Simulation summary

Crystal	Symmetry	System	Functional	Remark	γ_surf [J m⁻²]
IrNi₅ (010)	Amm2	film 3.8 angstroms in thickness	hybrid DFT (HSE06)	doubtful: it includes the strain energy of another functional's geometry	1.96
RbLiSnCl₆ (112̄0)	P312	film 6.5 angstroms in thickness	PBEsol+D3(BJ)	doubtful: it includes the strain energy of another functional's geometry	0.26
IrAu₂Zn₅ (100)	I4/mmm	film 8.0 angstroms in thickness	SOGGA	doubtful: it includes the strain energy of another functional's geometry	1.40
La₃Pt₃Ni (100)	Imm2	film 10.1 angstroms in thickness	HSE12s	doubtful: it includes the strain energy of another functional's geometry	1.13